{"formula": "monoclinic In₂GaP₃", "sg": "No. 9", "xc": "PBE0", "remark": "doubtful: it includes the strain energy of another functional's geometry", "energy relative to the Imm2 order [meV/atom]": -2.993}